1. a-Si3N4 with 4.3 NH2/nm² and 4.3 NH/nm², reaction WCl5 → WCl5* (in which the surface's Si-N bond parts), 1.16 nm² periodic slab model: HSE06-D3(BJ)//r²SCAN+rVV10 (remark: r2SCAN+rVV10 missed its lab check on barriers; its edge-sharing tetrahedra may be unusually reactive; one patch of a glass that a learned potential made; the slab has a lower form) transition-state energy (relative to the separated reactants) -1.31 eV
2. bare Mo(110), reaction MoCl5 → MoCl4* + Cl* at a full inhibitor layer of 3-hexyne (bound by hexyne → C6H9* + ½ H2; 3.3 per nm²), 1.54 nm² cell: r²SCAN+rVV10 (remark: not checked against measurements; the top may be a constrained point on the way into the layer) transition-state energy (relative to the separated reactants) -1.22 eV